Simulation summary

| formula | system | theory | result |
|---|---|---|---|
| transition state in the aqueous cleavage of the Mo-N bond of MoO2(OH)-NHMoO2OH (a cluster model of the oxidised surface of a nitride of Mo) by water | 3 further explicit waters, in pure water, hydrolysis; at this point: Mo-N breaks | B3LYP-D4/C-PCM | Mo(central)–N(leaving) bond length 3.145 angstrom; imag. freq. (abs. value) 64 1/cm |
| transition state of the gas-phase ligand exchange Mo((CH3)3CN)2(N(CH3)2)2 + SiH2Cl2 → MoH((CH3)3CN)2(N(CH3)2) + SiHCl2N(CH3)2 | via the spin-singlet route | ωB97X-D3(BJ) | breaking Mo–N bond length 2.20 angstrom; Mayer bond index of the breaking Mo···N bond 0.44; breaking Si–H bond length 1.59 angstrom; Mayer bond index of the breaking Si···H bond 0.59; forming Mo–H bond length 1.91 angstrom; Mayer bond order of the developing molybdenum–hydrogen bond 0.31 |